Relaxed structures from a DFT study of these cases, among others:
- MoO2Cl2 adsorbed on a full inhibitor layer of 3-hexyne (bound by hexyne + H* → C6H11*; 2.8 per nm²) on wurtzite CoO(0001) with 5.7 bridging OH per nm² (a model of cobalt's native oxide)
- the reaction O-[C6H11]* + MoO2Cl2 → O-MoOCl2(O[C6H11])* at a full inhibitor layer of 3-hexyne (bound by hexyne + H* → C6H11*; 2.8 per nm²) on wurtzite CoO(0001) with 5.7 bridging OH per nm² (a model of cobalt's native oxide)
- the reaction O-H* + MoO2Cl2 → O-MoO2Cl* + HCl at a full inhibitor layer of 3-hexyne (bound by hexyne + H* → C6H11*; 2.8 per nm²) on wurtzite CoO(0001) with 5.7 bridging OH per nm² (a model of cobalt's native oxide)
- the reaction MoO2Cl2 → MoO2Cl* + Cl* at a full inhibitor layer of 3-hexyne (bound by hexyne + H* → C6H11*; 2.8 per nm²) on wurtzite CoO(0001) with 5.7 bridging OH per nm² (a model of cobalt's native oxide)
- MoO2Cl2 adsorbed on a full inhibitor layer of 3-hexyne (bound by hexyne + H* → C6H11*; 2.8 per nm²), less one molecule per cell, on wurtzite CoO(0001) with 5.7 bridging OH per nm² (a model of cobalt's native oxide)
- the reaction O-H* + MoO2Cl2 → O-MoO2Cl* + HCl at a full inhibitor layer of 3-hexyne (bound by hexyne + H* → C6H11*; 2.8 per nm²), less one molecule per cell, on wurtzite CoO(0001) with 5.7 bridging OH per nm² (a model of cobalt's native oxide)
- the reaction O-[C6H11]* + MoO2Cl2 → O-MoOCl2(O[C6H11])* at a full inhibitor layer of 3-hexyne (bound by hexyne + H* → C6H11*; 2.8 per nm²), less one molecule per cell, on wurtzite CoO(0001) with 5.7 bridging OH per nm² (a model of cobalt's native oxide)
- the reaction MoO2Cl2 → MoO2Cl* + Cl* at a full inhibitor layer of 3-hexyne (bound by hexyne + H* → C6H11*; 2.8 per nm²), less one molecule per cell, on wurtzite CoO(0001) with 5.7 bridging OH per nm² (a model of cobalt's native oxide)

They can include metastable forms and reference structures, such as a clean host or a free molecule. Learned potentials proposed many of the starting structures, and made any amorphous part.

A slab (C24Cl2Co48H56MoO58, net moment 0.4 μB), relaxed in r2SCAN+rVV10 with the first 40 atoms held:
189
Lattice="12.7368 0 0 -6.3684 11.0304 0 0 0 30" pbc="T T F"
H 1.754 0.906 6
H 8.122 0.905 6.001
H 0.161 3.662 6
H 6.529 3.664 6.001
H -1.429 6.42 6.001
H 4.937 6.42 6
H -3.023 9.176 6.001
H 3.343 9.177 6.001
O 1.616 0.841 6.953
O 7.983 0.842 6.953
O 4.662 0.851 7.036
O 11.029 0.853 7.035
O 0.023 3.599 6.952
O 3.07 3.609 7.035
O 6.391 3.6 6.953
O 9.437 3.61 7.036
O -1.568 6.356 6.953
O 1.477 6.366 7.035
O 4.799 6.357 6.953
O 7.845 6.368 7.035
O -3.161 9.113 6.953
O -0.115 9.124 7.035
O 3.206 9.114 6.953
O 6.253 9.125 7.036
Co -0.131 1.685 7.573
Co 6.237 1.686 7.574
Co -1.722 4.443 7.574
Co 4.645 4.444 7.575
Co -3.314 7.199 7.574
Co 3.053 7.201 7.575
Co -4.906 9.958 7.574
Co 1.461 9.959 7.574
Co 3.227 1.888 7.74
Co 9.595 1.89 7.74
Co 1.635 4.645 7.739
Co 8.002 4.647 7.74
Co 0.044 7.403 7.741
Co 6.411 7.405 7.74
Co -1.549 10.16 7.74
Co 4.818 10.162 7.739
O 6.335 1.811 9.535
O -0.097 1.879 9.513
O -1.663 4.644 9.521
O 4.799 4.567 9.498
O 3.16 7.325 9.536
O -3.211 7.353 9.525
O 1.543 10.035 9.524
O -4.84 10.133 9.492
O 3.242 1.795 9.678
O 9.524 1.869 9.693
O 1.622 4.591 9.694
O 7.944 4.644 9.701
O 0.024 7.325 9.718
O 6.372 7.401 9.694
O -1.544 10.112 9.691
O 4.75 10.162 9.706
Co 7.916 0.851 10.144
Co 1.531 0.963 10.058
Co -0.073 3.725 10.133
Co -3.222 9.223 10.081
Co 6.349 3.637 10.22
Co 4.762 6.396 10.152
Co 3.14 9.163 10.206
Co 3.246 3.657 10.278
Co 9.539 3.722 10.345
Co -1.639 6.454 10.263
Co 6.355 9.251 10.347
Co 4.813 0.9 10.435
Co 11.112 0.978 10.39
Co 1.623 6.429 10.396
Co 7.965 6.495 10.376
Co 0.004 9.168 10.427
O 7.999 0.656 12.049
O 1.465 0.979 11.958
O -3.346 9.262 11.963
O -0.089 3.757 12.066
O 4.848 6.188 12.056
O 3.19 9.07 12.144
O 3.308 3.604 12.215
O 6.416 3.551 12.157
O -1.65 6.439 12.211
O 9.523 3.727 12.319
O 6.332 9.276 12.323
O 4.847 0.886 12.415
O 11.076 1.03 12.392
O 1.681 6.363 12.409
O 7.924 6.54 12.365
O -0.063 9.123 12.394
Co -4.803 10.262 12.714
Co 0.013 1.945 12.76
Co 1.627 4.432 12.758
Co 3.392 7.256 12.845
Co -3.182 7.531 12.825
Co 6.543 1.719 12.855
Co 3.091 1.775 12.93
Co 9.36 1.848 12.88
Co 4.889 4.483 12.94
Co -1.604 4.634 12.9
Co 7.874 4.641 12.862
Co 6.231 7.384 12.863
Co 1.627 9.968 12.911
Co 4.654 10.145 12.879
Co 0.003 7.245 12.975
Co -1.786 10.041 13.045
O 1.492 2.719 13.981
O 2.79 0.053 14.058
O 7.939 1.998 14.236
O 4.805 7.578 14.199
O -2.373 8.604 14.23
H 0.207 4.514 14.623
H 2.635 5.296 14.639
H 7.882 2.825 14.738
H 5.504 3.136 14.736
H -1.693 8.13 14.739
H 4.764 8.395 14.719
H 2.288 8.622 14.706
O 7.515 4.758 14.798
O 4.321 10.282 14.814
H 1.507 2.699 14.944
C -0.848 4.563 14.9
O -0.498 6.882 14.888
H -1.152 2.44 14.998
C 5.217 4.157 15.033
H -5.159 8.98 15.043
C 2.019 9.653 14.987
H -0.083 9.331 15.208
C 6.356 4.933 15.342
C -1.2 5.864 15.276
C 2.732 0.216 15.407
H 0.613 0.378 15.429
H -3.232 6.474 15.444
C 3.15 10.415 15.353
H 4.717 0.818 15.52
C -1.329 3.329 15.625
C 2.971 5.299 15.686
H 3.486 3.222 15.819
H 10.323 3.37 15.763
C 0.736 9.766 15.786
C 3.986 4.189 15.934
H 3.378 6.295 15.869
H 0.481 10.823 15.9
C -5.236 9.412 16.047
C -4.965 10.917 16.017
C 3.805 0.642 16.092
H 9.857 1.337 16.09
C -2.429 6.136 16.112
H 6.961 6.813 16.086
H 2.076 5.17 16.302
C 6.333 5.984 16.415
H 6.496 9.205 16.422
C 9.482 0.388 16.473
H -2.78 5.199 16.542
H 5.327 6.365 16.573
H -4.505 8.899 16.674
H 8.467 0.556 16.827
H 0.461 3.097 16.846
H -2.042 8.166 16.798
H 1.35 0.292 17.031
C -0.627 3.133 16.97
H 4.284 4.226 16.988
H 0.975 8.001 17.013
C 0.788 9.069 17.143
C -2.22 7.174 17.212
H 5.053 10.879 17.283
H 5.577 2.229 17.425
H -0.934 2.208 17.459
C 3.868 0.903 17.573
H -0.836 3.971 17.638
H 7.897 5.003 17.563
C 4.016 10.934 17.615
C 6.892 5.397 17.717
H -0.157 9.174 17.681
H -1.377 6.908 17.85
H -3.117 7.227 17.832
H 1.58 9.479 17.773
H 5.994 0.576 17.872
H 3.137 1.667 17.862
C 5.253 1.366 18.012
H 3.721 9.942 17.963
H 3.597 0.001 18.136
H 6.262 4.587 18.092
H 10.326 0.588 18.462
H 6.938 6.167 18.488
O 0.642 5.9 18.694
O 2.521 3.909 18.908
Cl 3.713 6.942 18.939
H 5.26 1.652 19.065
Mo 2.083 5.448 19.444
Cl 1.807 5.429 21.686

A slab (C24Cl2Co48H56MoO58), relaxed in r2SCAN+rVV10 with the first 40 atoms held:
189
Lattice="12.7368 0 0 -6.3684 11.0304 0 0 0 30" pbc="T T F"
H 1.754 0.906 6
H 8.122 0.905 6.001
H 0.161 3.662 6
H 6.529 3.664 6.001
H -1.429 6.42 6.001
H 4.937 6.42 6
H -3.023 9.176 6.001
H 3.343 9.177 6.001
O 1.616 0.841 6.953
O 7.983 0.842 6.953
O 4.662 0.851 7.036
O 11.029 0.853 7.035
O 0.023 3.599 6.952
O 3.07 3.609 7.035
O 6.391 3.6 6.953
O 9.437 3.61 7.036
O -1.568 6.356 6.953
O 1.477 6.366 7.035
O 4.799 6.357 6.953
O 7.845 6.368 7.035
O -3.161 9.113 6.953
O -0.115 9.124 7.035
O 3.206 9.114 6.953
O 6.253 9.125 7.036
Co -0.131 1.685 7.573
Co 6.237 1.686 7.574
Co -1.722 4.443 7.574
Co 4.645 4.444 7.575
Co -3.314 7.199 7.574
Co 3.053 7.201 7.575
Co -4.906 9.958 7.574
Co 1.461 9.959 7.574
Co 3.227 1.888 7.74
Co 9.595 1.89 7.74
Co 1.635 4.645 7.739
Co 8.002 4.647 7.74
Co 0.044 7.403 7.741
Co 6.411 7.405 7.74
Co -1.549 10.16 7.74
Co 4.818 10.162 7.739
O 6.333 1.815 9.535
O -0.099 1.883 9.514
O -1.666 4.646 9.52
O 4.796 4.573 9.497
O 3.158 7.331 9.536
O -3.213 7.359 9.525
O 1.541 10.04 9.523
O -4.842 10.138 9.491
O 3.24 1.8 9.679
O 9.521 1.872 9.693
O 1.619 4.595 9.693
O 7.943 4.648 9.701
O 0.022 7.328 9.717
O 6.371 7.406 9.695
O -1.546 10.118 9.691
O 4.747 10.165 9.706
Co 7.913 0.854 10.145
Co 1.53 0.966 10.058
Co -0.074 3.729 10.134
Co -3.224 9.228 10.083
Co 6.347 3.643 10.218
Co 4.76 6.402 10.152
Co 3.137 9.168 10.207
Co 3.244 3.662 10.277
Co 9.536 3.725 10.346
Co -1.641 6.457 10.26
Co 6.354 9.257 10.347
Co 4.811 0.905 10.438
Co 11.109 0.981 10.389
Co 1.622 6.433 10.394
Co 7.964 6.499 10.376
Co 0.001 9.172 10.425
O 7.996 0.659 12.049
O 1.465 0.981 11.959
O -3.345 9.269 11.967
O -0.088 3.764 12.067
O 4.848 6.196 12.055
O 3.186 9.074 12.145
O 3.307 3.609 12.214
O 6.418 3.555 12.154
O -1.654 6.438 12.208
O 9.522 3.729 12.319
O 6.33 9.281 12.323
O 4.845 0.891 12.418
O 11.076 1.032 12.391
O 1.682 6.367 12.406
O 7.926 6.545 12.366
O -0.066 9.125 12.391
Co -4.805 10.264 12.719
Co 0.013 1.949 12.754
Co 1.629 4.438 12.759
Co 3.391 7.262 12.848
Co -3.18 7.538 12.822
Co 6.544 1.724 12.856
Co 3.089 1.779 12.928
Co 9.36 1.848 12.879
Co 4.891 4.489 12.933
Co -1.607 4.634 12.901
Co 7.873 4.646 12.864
Co 6.232 7.389 12.863
Co 1.622 9.971 12.914
Co 4.65 10.145 12.882
Co 0.001 7.247 12.964
Co -1.785 10.047 13.052
O 1.491 2.72 13.981
O 2.786 0.053 14.066
O 7.939 2 14.238
O 4.806 7.583 14.197
O -2.368 8.607 14.235
H 0.202 4.483 14.637
H 7.881 2.828 14.737
H 5.505 3.141 14.721
H 2.6 5.303 14.662
H -1.685 8.126 14.734
H 4.767 8.385 14.739
H 2.293 8.625 14.702
O 7.512 4.76 14.797
O 4.308 10.304 14.812
H 1.516 2.688 14.942
C -0.854 4.54 14.903
O -0.503 6.86 14.869
H -1.147 2.416 15.028
C 5.214 4.159 15.021
C 2.013 9.653 14.985
H -5.147 8.971 15.053
C -1.217 5.844 15.247
H -0.087 9.314 15.218
C 6.351 4.935 15.339
C 2.713 0.235 15.411
H 0.592 0.361 15.418
H -3.224 6.553 15.4
C 3.141 10.418 15.36
H 4.678 0.898 15.53
C -1.353 3.315 15.63
H 10.294 3.347 15.731
C 2.973 5.305 15.697
H 3.472 3.223 15.77
C 0.736 9.742 15.797
C 3.98 4.181 15.918
H 3.398 6.295 15.867
H 0.474 10.794 15.937
C -4.983 10.916 16.015
C 3.767 0.703 16.098
H 9.819 1.333 16.125
C -2.458 6.127 16.059
H 6.939 6.818 16.086
C -5.232 9.408 16.054
H 2.099 5.19 16.346
H -2.87 5.188 16.424
C 6.325 5.979 16.417
H 6.504 9.189 16.432
C 9.471 0.37 16.498
H 5.318 6.347 16.594
H -4.493 8.91 16.684
H 8.458 0.51 16.871
H 0.395 3.129 16.91
H -1.971 8.09 16.858
H 1.316 0.298 17.025
C -0.696 3.153 17.001
H 4.277 4.187 16.972
H 0.999 7.951 16.976
C 0.81 9.015 17.138
C -2.213 7.09 17.218
H 5.067 10.902 17.273
H 5.634 2.174 17.43
H -1.009 2.235 17.5
C 3.811 1.01 17.57
H -0.942 4 17.646
H 7.927 5.039 17.552
C 4.032 10.913 17.617
C 6.907 5.392 17.71
H -0.125 9.105 17.696
H 3.145 1.85 17.811
H -3.112 7.161 17.833
H 1.615 9.408 17.761
H 5.889 0.505 17.94
H -1.392 6.75 17.852
H 3.777 9.901 17.936
C 5.22 1.363 18.036
H 6.306 4.558 18.076
H 3.44 0.16 18.155
O 3.777 7.27 18.357
H 10.329 0.541 18.484
H 6.925 6.156 18.491
H 5.226 1.686 19.077
Cl 0.967 5.939 19.325
O 3.967 4.72 19.367
Mo 3.203 6.214 19.542
Cl 3.638 7.063 21.59

A slab (C24Cl2Co48H56MoO58), relaxed in r2SCAN+rVV10 with the first 40 atoms held:
189
Lattice="12.7368 0 0 -6.3684 11.0304 0 0 0 30" pbc="T T F"
H 1.754 0.906 6
H 8.122 0.905 6.001
H 0.161 3.662 6
H 6.529 3.664 6.001
H -1.429 6.42 6.001
H 4.937 6.42 6
H -3.023 9.176 6.001
H 3.343 9.177 6.001
O 1.616 0.841 6.953
O 7.983 0.842 6.953
O 4.662 0.851 7.036
O 11.029 0.853 7.035
O 0.023 3.599 6.952
O 3.07 3.609 7.035
O 6.391 3.6 6.953
O 9.437 3.61 7.036
O -1.568 6.356 6.953
O 1.477 6.366 7.035
O 4.799 6.357 6.953
O 7.845 6.368 7.035
O -3.161 9.113 6.953
O -0.115 9.124 7.035
O 3.206 9.114 6.953
O 6.253 9.125 7.036
Co -0.131 1.685 7.573
Co 6.237 1.686 7.574
Co -1.722 4.443 7.574
Co 4.645 4.444 7.575
Co -3.314 7.199 7.574
Co 3.053 7.201 7.575
Co -4.906 9.958 7.574
Co 1.461 9.959 7.574
Co 3.227 1.888 7.74
Co 9.595 1.89 7.74
Co 1.635 4.645 7.739
Co 8.002 4.647 7.74
Co 0.044 7.403 7.741
Co 6.411 7.405 7.74
Co -1.549 10.16 7.74
Co 4.818 10.162 7.739
O 6.333 1.815 9.535
O -0.1 1.883 9.513
O -1.667 4.648 9.521
O 4.795 4.569 9.498
O 3.159 7.328 9.536
O -3.213 7.357 9.525
O 1.542 10.038 9.523
O -4.844 10.139 9.491
O 3.24 1.799 9.678
O 9.523 1.873 9.693
O 1.619 4.593 9.694
O 7.943 4.646 9.702
O 0.022 7.328 9.718
O 6.37 7.403 9.695
O -1.545 10.116 9.691
O 4.748 10.165 9.706
Co 7.914 0.855 10.141
Co 1.529 0.968 10.058
Co -0.077 3.729 10.135
Co -3.226 9.228 10.078
Co 6.346 3.642 10.221
Co 4.76 6.398 10.154
Co 3.138 9.166 10.205
Co 3.243 3.661 10.28
Co 9.537 3.726 10.348
Co -1.641 6.458 10.263
Co 6.353 9.254 10.348
Co 4.81 0.904 10.434
Co 11.11 0.981 10.39
Co 1.621 6.432 10.394
Co 7.963 6.498 10.376
Co 0.003 9.172 10.426
O 8 0.656 12.044
O 1.468 0.986 11.958
O -3.348 9.266 11.961
O -0.093 3.761 12.068
O 4.849 6.182 12.058
O 3.191 9.071 12.144
O 3.305 3.608 12.218
O 6.415 3.553 12.158
O -1.651 6.444 12.211
O 9.525 3.732 12.322
O 6.331 9.277 12.323
O 4.844 0.89 12.414
O 11.076 1.032 12.393
O 1.679 6.367 12.406
O 7.924 6.542 12.367
O -0.062 9.129 12.393
Co -4.804 10.267 12.713
Co 0.014 1.947 12.759
Co 1.623 4.437 12.756
Co 3.393 7.256 12.841
Co -3.183 7.536 12.822
Co 6.543 1.719 12.85
Co 3.091 1.782 12.937
Co 9.359 1.85 12.877
Co 4.888 4.479 12.948
Co -1.604 4.641 12.906
Co 7.873 4.644 12.861
Co 6.229 7.384 12.861
Co 1.63 9.97 12.91
Co 4.654 10.149 12.876
Co 0.004 7.252 12.971
Co -1.788 10.046 13.04
O 1.49 2.72 13.985
O 2.783 0.066 14.063
O 7.937 1.993 14.233
O 4.803 7.575 14.197
O -2.375 8.611 14.227
H 0.213 4.528 14.628
H 2.614 5.247 14.629
H 7.877 2.823 14.73
H -1.693 8.14 14.736
H 4.76 8.397 14.71
H 2.273 8.624 14.721
H 5.492 3.118 14.755
O 7.513 4.733 14.801
O 4.324 10.264 14.817
H 1.494 2.703 14.947
C -0.843 4.576 14.901
O -0.496 6.895 14.887
H -1.138 2.453 15
C 5.212 4.142 15.043
H 7.544 8.968 15.027
C 2.017 9.661 14.987
H -0.094 9.374 15.191
C 6.354 4.919 15.342
C -1.199 5.877 15.273
C 3.153 10.418 15.347
C 2.735 0.178 15.417
H 0.618 0.367 15.426
H -3.225 6.512 15.431
H 4.747 0.677 15.548
C -1.325 3.341 15.624
C 2.966 5.295 15.67
H 10.326 3.377 15.753
H 3.382 6.294 15.802
C 0.727 9.809 15.768
H 3.489 3.22 15.873
C 3.984 4.195 15.948
H 0.49 10.873 15.853
C -5.257 9.392 16.036
C -4.971 10.894 16.016
C 3.829 0.519 16.116
H 9.879 1.347 16.05
C -2.433 6.151 16.101
H 6.969 6.804 16.059
H 2.08 5.2 16.305
C 9.488 0.412 16.448
C 6.333 5.985 16.399
H 6.476 9.191 16.417
H -2.801 5.212 16.512
H 5.329 6.378 16.545
H -4.526 8.867 16.652
H 8.473 0.6 16.79
H -2.019 8.164 16.815
H 0.455 3.138 16.86
H 1.341 0.259 17.033
C -0.635 3.149 16.975
H 4.291 4.276 16.997
H 0.909 8.069 17.037
C 0.748 9.144 17.143
C -2.219 7.17 17.217
H 5.043 10.886 17.286
H -0.928 2.214 17.454
C 3.926 0.648 17.61
H 5.303 2.325 17.577
H -0.869 3.977 17.647
H 7.885 5.013 17.571
C 4.005 10.97 17.608
C 6.882 5.418 17.714
H -0.198 9.287 17.669
H 6.088 0.757 17.759
H -3.121 7.233 17.828
H 1.546 9.55 17.769
H -1.387 6.883 17.86
H 3.066 1.201 18.004
C 5.212 1.343 18.047
H 3.688 9.994 17.98
H 6.247 4.619 18.102
H -2.486 10.688 18.085
H 10.322 0.647 18.437
O 0.753 5.887 18.461
H 6.932 6.202 18.471
Cl 3.733 7.152 18.821
H 5.244 1.48 19.129
Mo 2.064 5.785 19.517
Cl 2.813 3.649 19.559
O 1.558 6.247 21.051

A slab (C24Cl2Co48H56MoO58), relaxed in r2SCAN+rVV10 with the first 40 atoms held:
189
Lattice="12.7368 0 0 -6.3684 11.0304 0 0 0 30" pbc="T T F"
H 1.754 0.906 6
H 8.122 0.905 6.001
H 0.161 3.662 6
H 6.529 3.664 6.001
H -1.429 6.42 6.001
H 4.937 6.42 6
H -3.023 9.176 6.001
H 3.343 9.177 6.001
O 1.616 0.841 6.953
O 7.983 0.842 6.953
O 4.662 0.851 7.036
O 11.029 0.853 7.035
O 0.023 3.599 6.952
O 3.07 3.609 7.035
O 6.391 3.6 6.953
O 9.437 3.61 7.036
O -1.568 6.356 6.953
O 1.477 6.366 7.035
O 4.799 6.357 6.953
O 7.845 6.368 7.035
O -3.161 9.113 6.953
O -0.115 9.124 7.035
O 3.206 9.114 6.953
O 6.253 9.125 7.036
Co -0.131 1.685 7.573
Co 6.237 1.686 7.574
Co -1.722 4.443 7.574
Co 4.645 4.444 7.575
Co -3.314 7.199 7.574
Co 3.053 7.201 7.575
Co -4.906 9.958 7.574
Co 1.461 9.959 7.574
Co 3.227 1.888 7.74
Co 9.595 1.89 7.74
Co 1.635 4.645 7.739
Co 8.002 4.647 7.74
Co 0.044 7.403 7.741
Co 6.411 7.405 7.74
Co -1.549 10.16 7.74
Co 4.818 10.162 7.739
O 6.331 1.847 9.548
O -0.055 1.9 9.502
O -1.677 4.589 9.53
O 4.77 4.642 9.513
O -3.241 7.324 9.524
O 3.155 7.367 9.534
O -4.884 10.122 9.504
O 1.542 10.056 9.544
O 3.231 1.794 9.667
O 9.515 1.836 9.686
O 1.592 4.586 9.665
O 7.94 4.595 9.711
O -0.065 7.349 9.684
O 6.438 7.405 9.71
O -1.592 10.116 9.683
O 4.735 10.116 9.713
Co 1.535 0.944 10.084
Co 4.78 6.485 10.137
Co -3.262 9.195 10.076
Co 7.902 0.869 10.199
Co -0.074 3.721 10.189
Co 3.21 3.663 10.224
Co 6.311 3.678 10.239
Co -1.679 6.407 10.246
Co 11.141 0.962 10.306
Co 1.561 6.447 10.257
Co 3.115 9.181 10.283
Co 4.802 0.907 10.409
Co 9.532 3.672 10.385
Co 7.985 6.425 10.431
Co -0.03 9.187 10.385
Co 6.341 9.24 10.407
O 1.538 0.943 11.988
O -3.382 9.185 11.966
O 7.974 0.729 12.123
O 3.235 3.576 12.148
O -0.011 3.808 12.119
O 4.898 6.511 12.087
O 6.232 3.69 12.21
O -1.698 6.336 12.185
O 1.529 6.405 12.206
O 11.236 1.051 12.255
O 9.541 3.625 12.346
O -0.109 9.134 12.348
O 3.169 9.095 12.262
O 4.824 0.867 12.382
O 7.966 6.344 12.418
O 6.266 9.287 12.425
Co 6.449 1.808 12.748
Co 0.11 1.985 12.737
Co 4.686 4.682 12.711
Co 3.219 7.228 12.706
Co -4.786 10.221 12.747
Co -3.194 7.449 12.806
Co 3.108 1.774 12.949
Co 1.652 4.543 12.909
Co -1.611 4.554 12.926
Co -0.09 7.252 12.89
Co 6.406 7.406 12.928
Co 1.518 10.01 12.916
Co 4.642 10.239 12.925
Co 9.521 1.729 13.014
Co -1.818 10.029 13.043
Co 7.87 4.424 13.087
O 7.836 2.487 14.005
O 1.567 2.722 14.013
O -3.459 11.026 14.087
O -2.334 8.522 14.177
O 10.018 0.194 14.396
Cl 3.354 5.643 14.513
H 2.617 8.812 14.596
H 0.178 4.319 14.707
H -1.659 8.054 14.691
O -0.476 6.73 14.769
H 7.649 2.567 14.945
O 6.316 7.288 14.898
H 0.769 0.634 14.998
H 1.521 2.714 14.974
C -0.878 4.426 14.951
H 7.153 5.951 15.029
C 2.006 9.616 15.019
H 5.417 3.387 15.057
O 7.424 4.988 15.061
C -1.223 5.755 15.187
C 2.654 10.83 15.17
H -1.14 2.326 15.312
H -3.172 6.627 15.312
H 0.06 8.816 15.41
C -3.665 10.987 15.44
H -5.514 10.005 15.487
H 10.201 3.294 15.692
C -5.136 11.003 15.744
C -1.443 3.283 15.757
H -1.647 10.83 15.852
H 9.125 1.716 16.037
C -2.46 6.117 15.972
C 0.927 9.169 15.968
H 3.145 2.711 16.149
C 5.766 3.614 16.064
C 6.801 4.442 16.201
O 4.913 9.372 16.221
C 8.66 0.763 16.273
H 7.577 0.919 16.313
H -2.947 5.207 16.31
H 1.663 7.164 16.318
C -2.64 10.877 16.299
Mo 5.761 7.927 16.498
H 0.575 10.019 16.552
H -1.726 7.979 16.799
C 1.394 8.051 16.894
H 3.242 4.27 16.987
C 0.744 0.382 17.123
H 12.4 0.511 17.089
C 3.495 3.214 17.053
C -2.163 7.044 17.148
H 5.192 1.927 17.218
C 5.002 3.005 17.194
C -0.994 3.335 17.218
H 0.097 3.344 17.28
H 1.189 1.329 17.432
H 7.965 5.797 17.353
O 7.135 8.266 17.442
H 9.087 3.496 17.504
C 7.398 4.878 17.51
H 2.271 8.354 17.465
H 10.226 0.036 17.588
C 9.167 0.287 17.639
H 0.608 7.763 17.594
H -1.353 4.246 17.7
H -3.086 7.296 17.672
H -1.356 2.478 17.791
Cl 4.421 6.6 17.791
C -2.715 10.724 17.799
H 2.97 2.78 17.905
H -1.47 6.584 17.856
H -5.403 10.664 17.878
H 2.266 10.432 17.982
H 5.347 3.408 18.149
H -0.953 9.486 18.12
H -3.398 9.908 18.053
H 5.739 0.183 18.227
C 8.28 3.815 18.163
H 6.593 5.133 18.201
H 3.23 0.589 18.265
H 9.029 1.075 18.38
H 7.688 2.932 18.411
C -1.367 10.438 18.453
H 8.728 4.196 19.083
H -1.469 10.392 19.539
